Simulation summary

Calculations on HfVS4 (No. 12) with PBE+D3(BJ) yield a volume of 19 Å³ per atom.
With MACE-MPA-0 (machine-learned potential), we obtain for gallium on the magnesium site (Ga_Mg) in wurtzite MgTe (No. 186) (substitution level 1/18) a substitution energy of 1.7 eV.